Computed values

According to HSE06 on r2SCAN geometries, an O vacancy holding one H (charge 0; as H on metal; the missing O was bonded to 3 Ga; nearest metals Ga at 2.2 Å, Ga at 2.3 Å, Ga at 2.4 Å, Ga at 2.7 Å and Zn at 3.0 Å) in a-Ga-Zn-O (cation ratio Ga:Zn = 2:1) (remark: not checked against measurements; a learned potential made the glass; this form is never the stable one in HSE06) has an overall ESR hyperfine broadening from In, Ga and H nuclei (standard deviation σ) of 122.3 mT, an overall ESR hyperfine broadening from In, Ga and H nuclei (standard deviation σ, single dominant nucleus excluded) of 1.0 mT and an effective fraction of the ~170-atom cell over which the spin is delocalised (participation ratio) of 0.027. At the r2SCAN on r2SCAN+rVV10 geometries level, an N atom (in C6H18N3Zr; bonded to 2 C and Zr; one of 2 alike) of the adsorbed product of the step N-Zr(NEtMe)3* + NH3 → N-Zr(NH2)(NEtMe)2* + HNEtMe (earlier: Zr(NEtMe)4 binds at N-H and loses NEtMe as HNEtMe) on β-Si3N4(0001) slab terminated by 6.0 NH2 and 6.0 NH per square nanometer of surface (coverage 0.67 per nm²) (remark: the product may have lower forms) shows a ground-state partial charge on N from Bader analysis of -1.26 e, a Bader charge of N with the core hole (hole charge included) of -1.19 e, an increase in the adsorbate's Bader electron population with the core hole (an overestimate of the charge transfer) of 0.16 and a range of initial-state N 1s core-level shifts among like atoms (max − min) of 0.27 eV. At the r2SCAN level, Co_Ga in monoclinic Ga2O3 (on the Ga site with 6 O neighbours at a mean 2.00 Å, net spin 0 μB at charge 0 and 1 μB at charge -1, in a metastable form at charge -1) (remark: the spin is unsure; a lower electronic state was found; a real capture probably passes through an excited state; the host also self-traps holes; such barriers missed their lab check, and real ones can be far lower) shows a classical hole capture barrier at charge -1 from the configuration coordinate diagram of 0.65 eV. At the r2SCAN+rVV10 level, a wurtzite-phase AlN(0001) layer between two platinum (111) contacts held at the same potential (8 cation planes thick, fcc Pt strained to fit the film, abrupt single-domain model, with 1/3 N added for each outermost cation at its top interface, polarized toward the top interface, at the interface that the polarization points toward) (remark: not checked against measurements; an electrode reconstructed) shows an interfacial separation (outermost film cations to first electrode plane) of 2.74 Å, a first-layer buckling of the electrode of 0.63 Å, a Bader charge summed over the near half of the electrode, per interface area of -2.40 e/nm², an average net charge on the film's outermost nitrogen atoms from Bader analysis of -2.04 e and a largest outward offset of the film's N from its terminal cation layer of 1.71 Å. At the DD-r2SCAN level, Tc_Zr in monoclinic ZrO2 (net spin 1 μB at charge -4 and 0 μB at charge -5) (remark: one charge is never the lowest (negative U)) shows a ΔQ in the one-dimensional configuration coordinate diagram (-4/-5) of 1.98 amu^½ Å and a largest shift in atomic position between the relaxed -4 and -5 charge states of 0.14 Å. At the HSE06-D3(BJ)//r2SCAN+rVV10 level, the reaction O-H* + Ni(EtCp)2 → O-Ni(EtCp)* + EtCpH (first ligand exchange) on α-cristobalite SiO2(101) with 4.9 single silanols per nm² (1.63 nm² cell) (remark: not checked against measurements) shows an adsorption energy before reaction (negative if bound) of -0.90 eV, a reaction energy from separated reactants to separated products of 0.15 eV, a reaction energy from separated reactants to separated products, best site found of 0.05 eV, a reaction energy from separated reactants to adsorbed products, before desorption of -0.44 eV and a desorption energy of the gas-phase product of 0.59 eV. According to r2SCAN+rVV10, tetragonal (P42/nmc) HfO2 with La on 6.25% of the cation sites and compensating vacancies on 1.56% of the O sites (clamped to the polar phase's (111) plane at +3% biaxial strain, in its own lowest orientation, one quasi-random Hf30La2O63 cell) (remark: the tetragonal cell is distorted, and is tetragonal only on average) has an effective coordination of La atoms of 7.6, a mean bond length around La of 2.433 Å, an effective coordination of Hf atoms of 6.4, a mean bond length around Hf of 2.126 Å, an effective coordination of O atoms of 3.2 and a mean bond length around O of 2.136 Å. According to r2SCAN+rVV10, the band of the Al-N stretch of NH2 bonded to Al (4 modes per cell) at the reacting site after the step N-H* + N-Hf(NH2)3* → (N)2Hf(NH2)2* + NH3 (earlier: HfCl4 binds at N-H and loses Cl as HCl, then NH3 replaces the grafted group's Cl with NH2, releasing HCl (three times)) on (10-10) face of AlN whose topmost Al atoms each carry one NH2 and whose topmost N atoms each carry one H (0.9 nm² cell) (remark: not checked against measurements; the product may have lower forms) has a per-cell infrared absorption intensity for light polarized normal to the surface of 57 km/mol.